First-principles data

When a (11-20)-oriented surface of hexagonal WN [P-6m2] (film thickness 8.6 Å) is calculated with PET-MAD-S 1.6 (machine-learned potential), the E_surf is 1.88 J m-2.

When the (110) surface of zinc-blende SiGe [F-43m] (4.0 Å film, hydrogen-capped) is calculated with HSE06@PBE, the valence band maximum below the vacuum level is 5.45 eV.

When příbramite (CuSbSe2) [Pnma] is calculated with DFT (PBE), the atomic volume is 24.6 A^3/atom.

When a neutral sulfur vacancy (site 2 of 4) in NbW3S8 [Pmm2] (calculated in a cell of 24 atoms) is calculated with PBE+D3(BJ), the density of states within about 0.4 eV of the Fermi energy is 0.202 states/eV per atom.